First-principles data

Formula & Case & Functional & Remark & Shortest Si–Si bond [Å] & Upper end of the Si–Si bond-length range [Å] & d(Si–Zr_ads) [Å] \\
\hline
bare Si(100), with buckled dimers (p(2×2)) & surface Si atom (bonded to 3 Si, and to Zr of the adsorbate; 0.1 Å below the adsorbate-free surface's top heavy atom; one of 2 alike) beside intact adsorbed Zr(NEtMe)4, coverage 0.42 per nm² & r2SCAN+rVV10 & partly dissociated, with a bond stretched by over 18% & 2.36 & 2.39 & 3.21 \\